With RPBE//rev-vdW-DF2, we obtain for hexagonal Pd2Si(10-11) surface (P-62m, no. 189) (outer planes as cut: Pd/Pd/Si/PdSi at depths of 0.0/0.5/0.7/1.2 Å) (remark: not checked against measurements) a surface energy (at mid-range chemical potentials) of 1.2 J/m2. With RPBE, we obtain for Ta on Ru's site in hcp Ru (P63/mmc) (remark: the same calculation in PBEsol missed its lab check) a lowest principal value of the elastic dipole (positive if it expands the crystal) of 7.2 eV, a middle principal value of the elastic dipole (positive if it expands the crystal) of 7.2 eV and a highest principal value of the elastic dipole (positive if it expands the crystal) of 9.4 eV.